DFT results

formula, case, functional, remark, result
"β-Si3N4(0001) with 6.0 OH and 6.0 NH per nm², carrying the product of O-H* + Mo(PhEt)2 → O-Mo(PhEt)(PhEt·H)*", "reaction Mo(PhEt)(PhEt·H)* + H2 → MoH(PhEt)* + PhEt·H2, cell footprint 1.50 nm²", r2SCAN+rVV10, the reference surface relaxed to a lower form; the slab has a lower form; the surface rearranged as it relaxed, Mo–H bond length of the newly formed bond in the product 1.71 Å
amorphous HfO2 with 6.7 OH per nm², "reaction Ru(tmm)(CO)3 → Ru(tmm)(CO)2* + CO (Ru(tmm)(CO)3 = tricarbonyl(trimethylenemethane)ruthenium) at a full inhibitor layer of (dimethylamino)trimethylsilane (bound by SiMe3(NMe2) + H* → SiC3H9* + C2H7N; 2.5 per nm²), less one molecule per cell,, 1.19 nm² cell, gas at 10 Pa", transition-state theory on ωB97M-V//r2SCAN+rVV10, not checked against measurements; an unconfirmed saddle; one patch of a glass that a learned potential made; the top may be a constrained point on the way into the layer; with estimated vibrations, log10 of the reactive sticking probability at 250 °C -13.9
"bare cubic TaN(100), distorted", "reaction [C2H6N]* + HfCl4 → Cl* + [C2H6N]HfCl3 at a full inhibitor layer of bis(dimethylamino)dimethylsilane (bound by SiMe2(NMe2)2 → SiC4H12N* + C2H6N*; 1.3 per nm²), 1.54 nm² cell, gas at 10 Pa", transition-state theory on r2SCAN+rVV10, "not checked against measurements; from a constrained structure, not a true saddle; in the adsorbed product the ligand only bridges to the surface; its electronic state is in doubt; the ideal slab's distortion is peculiar to this cell; the true top may be higher; with estimated vibrations", "log10(r_net / s⁻¹) per site at 150 °C, competing reactions neglected -4.6; log10(r_net / s⁻¹) per site at 250 °C, competing reactions neglected -1.2; log10(r_net / s⁻¹) per site at 350 °C, competing reactions neglected 0.7"
clean Ru(0001) surface, "reaction [C5H7O2]* + HfCp2Me2 → Me* + [C5H7O2]Hf(C5H5)2Me* (HfCp2Me2 = bis(cyclopentadienyl)dimethylhafnium) at a full inhibitor layer of acetylacetone (enol) (bound by Hacac → C5H7O2* + ½ H2; 2.5 per nm²), less one molecule per cell,, supercell area 1.57 nm², p_gas = 10 Pa", transition-state theory on optB88-vdW//r2SCAN+rVV10, "not checked against measurements; from a constrained structure, not a true saddle; with estimated vibrations", base-10 logarithm of the unimolecular rate constant from the adsorbed state in s⁻¹ at 250 °C 5.5
"amorphous Al2O3 with 7.2 OH per nm², carrying the product of O-H* + MoCp2H2 → O-MoH2(C5H5)* + CpH", "H2 adsorbed, supercell area 1.11 nm², p_gas = 10 Pa", transition-state theory on optB88-vdW//r2SCAN+rVV10, not checked against measurements; one patch of a glass that a learned potential made; the slab has a lower form, "common logarithm of the fraction of sites occupied by the intact molecule at equilibrium at 250 °C, disregarding reactions -7.2"
clean Mo(110) surface, "diethylzinc adsorbed on a full inhibitor layer of butanethiol (bound by BuSH → C4H9S* + ½ H2; 5.9 per nm²), less one molecule per cell,, cell footprint 1.54 nm²", optB88-vdW//r2SCAN+rVV10, not checked against measurements, molecular adsorption energy (negative if bound) -0.55 eV
bare TiN(100) surface, "reaction [C4H9S]* + SiH3(NSi2H6) → NSi2H6* + [C4H9S]SiH3 at a full inhibitor layer of butanethiol (bound by BuSH → C4H9S* + ½ H2; 5.6 per nm²), supercell area 1.78 nm², p_gas = 10 Pa", transition-state theory on rev-vdW-DF2//r2SCAN+rVV10, "not checked against measurements; from a constrained structure, not a true saddle; the final products' energy is unknown; the reference layer relaxed to a lower form; with estimated vibrations", "log10(r_net / s⁻¹) per site at 150 °C, competing reactions neglected -56.5; log10(r_net / s⁻¹) per site at 250 °C, competing reactions neglected -46.4; log10(r_net / s⁻¹) per site at 350 °C, competing reactions neglected -39.5"
clean W(110) surface, "reaction LaCp3 → C15H14La* + H* (by C-H scission; LaCp3 = tris(cyclopentadienyl)lanthanum) at a full inhibitor layer of (dimethylamino)trimethylsilane (bound by SiMe3(NMe2) → SiC5H14N* + ½ H2; 2.0 per nm²), less one molecule per cell,, supercell area 1.48 nm², p_gas = 10 Pa", transition-state theory on r2SCAN+rVV10, not checked against measurements; a higher saddle may lie on the way; an unconfirmed saddle; with estimated vibrations, "log10(r_net / s⁻¹) per site at 150 °C, competing reactions neglected 4.1; log10(r_net / s⁻¹) per site at 250 °C, competing reactions neglected 4.1; log10(r_net / s⁻¹) per site at 350 °C, competing reactions neglected 4.1"
"hydroxylated wurtzite ZnO(0001), with 5.6 bridging OH per nm²", "reaction [C6H6N]* + MoCl5 → Cl* + [C6H6N]MoCl4 at a full inhibitor layer of aniline (bound by aniline + OH* → C6H6N* + H2O; 4.9 per nm²), less one molecule per cell,, 1.44 nm² cell, gas at 10 Pa", transition-state theory on HSE06-D3(BJ)//r2SCAN+rVV10, "not checked against measurements; from a constrained structure, not a true saddle; its electronic state is in doubt; the adsorbed precursor is ionized, so this holds only at about one per cell; the polar slab has an unscreened field; the reference layer relaxed to a lower form; with estimated vibrations", activation energy for reaction out of the adsorbed state from the Arrhenius equation at 400 °C 1.07 eV; base-10 logarithm of the unimolecular rate constant from the adsorbed state in s⁻¹ at 400 °C 4.0
bare Cu(110), "MoO2Cl2 adsorbed on a full inhibitor layer of aniline (bound by aniline → C6H6N* + ½ H2; 3.7 per nm²), less one molecule per cell,, 1.08 nm² cell", r2SCAN+rVV10, not checked against measurements, molecular adsorption energy (negative if bound) -2.87 eV
amorphous TiO2 surface bearing 4.1 OH groups per nm², "reaction O-[C3H9Si]* + TiCl4 → O-TiCl3* + [C3H9Si]Cl at a full inhibitor layer of (dimethylamino)trimethylsilane (bound by SiMe3(NMe2) + H* → SiC3H9* + C2H7N; 3.4 per nm²), less one molecule per cell,, cell footprint 1.46 nm²", rev-vdW-DF2//r2SCAN+rVV10, not checked against measurements; one patch of a glass that a learned potential made, "apparent barrier (transition state vs. separated reactants) 0.53 eV; activation energy from the adsorbed state 1.20 eV; reaction energy before product desorption, relative to the separated reactants 0.07 eV; overall energy change of reaction from isolated reactants to isolated products 0.08 eV"
alpha-cristobalite SiO2(101) with 4.9 surface hydroxyls per nm² present as single silanols, "reaction O-H* + Ru(tmm)(CO)3 → O-Ru(CO)3(tmm·H)* (Ru(tmm)(CO)3 = tricarbonyl(trimethylenemethane)ruthenium) at a full inhibitor layer of (dimethylamino)trimethylsilane (bound by SiMe3(NMe2) + H* → SiC3H9* + C2H7N; 2.5 per nm²), supercell area 1.63 nm², p_gas = 10 Pa", transition-state theory on optB88-vdW//r2SCAN+rVV10, "not checked against measurements; from a constrained structure, not a true saddle; with estimated vibrations", "activation energy for reaction out of the adsorbed state from the Arrhenius equation at 250 °C 2.22 eV; base-10 logarithm of the unimolecular rate constant from the adsorbed state in s⁻¹ at 250 °C -8.9; log10(k_rev/s⁻¹) at 250 °C 5.0; base-10 logarithm of the per-site forward rate in s⁻¹ at 250 °C, assuming no reverse reaction -17.4"